First-principles data

MgZn₂Se₃ in Cc, bands: hse06, direction: fastest, kelvin: 300, field: 100, length: 50, mass: 0.175, screening: 0.072, height: 0.9; ensemble Monte Carlo (on r2SCAN's valleys corrected by HSE06, with an input set by hand) (remark: with an input chosen by hand); electron ⟨v⟩ over the first 50 nm travelled at F = 100 kV/cm: 2.12 10⁷ cm/s; μe along the field (Monte Carlo): 380 cm²/(V s)
BaSrTa2O7 in Immm; HSE06 hybrid DFT; calculated band gap: 3.8 eV
Li₂SrSnO₄ in I4̄2m; G0W0 from r2SCAN; hole complexity factor (G0W0): 1.0; G₀W₀ quasiparticle hole mass in the direction of smallest mass: 2.62 m0; maximum directional hole effective mass (G₀W₀): 4.77 m0; assured p-type complexity factor calculated with G0W0: 0.9; assured hole DOS mass mdh from single-shot GW: 2.56 m0
CaY₂Te₄ in P2/m; r2SCAN meta-GGA; r2SCAN phonon thermal conductivity in the a direction at room temperature from Boltzmann transport theory: 3.43 W/(m K); r2SCAN lattice thermal conductivity κL in the b direction at room temperature from the phonon Boltzmann equation: 4.18 W/(m K); lattice thermal conductivity along [001] at room temperature obtained by solving the BTE with r2SCAN force constants: 2.44 W/(m K); phonon mean free path at which the normalized cumulative κL reaches 0.5 (BTE with r2SCAN, T = 300 K): 25.0 nm; isotopically pure average lattice thermal conductivity at room temperature (r2SCAN, BTE): 3.29 W/(m K); four-phonon (4ph) share of scattering among the phonons responsible for heat transport at room temperature from the Peierls–Boltzmann equation in r2SCAN: 7.3 %